Calculated properties

compound, case, functional, remark, apparent barrier (transition state vs. separated reactants) [eV], "E_TS − E_IS, with the adsorbed state as initial state (IS) [eV]", "increase in TS energy caused by the inhibitor, relative to the uninhibited surface, each at its best site [eV]", reaction energy from the separated reactants to the adsorbed products [eV], net reaction energy with reactants and products at infinite separation [eV]
a-HfO2 with an OH site density of 6.7 sites/nm², "reaction O-H* + ZnEt2 → O-ZnEt* + C2H6 (ZnEt2 = diethylzinc) at a full inhibitor layer of (dimethylamino)trimethylsilane (bound by SiMe3(NMe2) + H* → SiC3H9* + C2H7N; 2.5 per nm²), 1.19 nm² cell", HSE06-D3(BJ)//r2SCAN+rVV10, not checked against measurements; one patch of a glass that a learned potential made, -0.09, 0.57, 0.36, -1.91, -1.67